DFT results

| Compound | Symmetry | Theory | Formation energy from the elements [eV atom⁻¹] |
|---|---|---|---|
| Sc3B4 | R-3m, No. 166 | LDA | -0.78 |
| Bi3TeI7 | P3m1, No. 156 | HSE06+D3 | -0.44 |
| CoGdLiH6 | F-43m, No. 216 | r²SCAN | -0.48 |
| HfTe6Cl6 | Pbcm, No. 57 | r²SCAN+rVV10 | -1.01 |